Calculated properties

The etch step *Ga + *OH + HF(g) + H2O(g) → *Ga-F + H2O(g) + H2O(g) (HF turning OH into H2O, with H2O as the proton's relay) on hydroxylated β-Ga2O3(010) with 5.8 μ1-OH and 5.8 μ-OH per nm² (1.37 nm² cell) was studied in HSE06-D3(BJ)//r2SCAN+rVV10 (remark: not checked against measurements; a barrierless path may exist; a higher saddle may lie on the way; the saddle covers only a later part of the step), where its E_act (measured from the beginning of the reaction pathway) equals 0.03 eV and its ΔETS vs. isolated reactants equals -1.55 eV. Within rev-vdW-DF2, the band of the C-H stretch of CH3 bonded to N (the higher in wavenumber of 2 such; one mode per cell) at the reacting site after the step SiMe3(NMe2) → SiMe3* + NMe2* on bare β-Si3N4(0001) (1.5 nm² cell) (remark: such values missed their lab check in r2SCAN+rVV10; the product may have lower forms) is found to have a vibrational frequency in the harmonic approximation of 2955 cm⁻¹.